First-principles data

* initially bare Ru(0001), after adsorbing 5.3 Br per nm², 0.76 nm² cell: r2SCAN+rVV10 mean Bader atomic charge qB of added fcc-site Br bonded to 3 neighboring Ru -0.38 e, avg. Br-Ru bond length (fcc hollow, added Br bonded to 3 Ru) 2.607 Å
* pristine monoclinic HfO2(-111) slab after swapping 0.8 O atoms per nm² for 2 Br atoms each, 1.31 nm² cell: r2SCAN+rVV10 mean net atomic charge (Bader) of added Br with 2 Hf neighbors -0.67 e, mean Br-Hf bond length for added Br bonded to 2 Hf 2.837 Å
* initially clean rutile TiO2(110) with 1.7 adsorbed HBr molecules per nm², 1.15 nm² cell: r2SCAN+rVV10 (remark: sensitive to the slab's thickness) mean net atomic charge (Bader) of added H with 1 O neighbors 0.62 e, mean H-O bond length for added H bonded to 1 O 0.972 Å
* previously adsorbate-free (10-10) face of GaN loaded with 4.1 HCl per square nanometer, 0.99 nm² cell: r2SCAN+rVV10 mean net atomic charge (Bader) of added H with 1 N neighbors 0.41 e, mean H-N bond length for added H bonded to 1 N 1.024 Å